sinoite (disilicon dinitride oxide), vacancy–H complex (V(N)–Hᵢ), charge +1, spin 1/2, about C1 symmetry, nucleus: H with 1 Si at 1.55 Å, part of the defect, 2.35 Å from the atom with the most spin by DD-PBE0 on HSE06 geometries (remark: this charge is never the stable one) → ¹H isotropic hyperfine coupling constant 91.1 MHz, ¹H anisotropic hyperfine constant b (A∥ = a + 2b) 21.9 MHz, net unpaired spin inside the atomic Voronoi polyhedron 0.208 electrons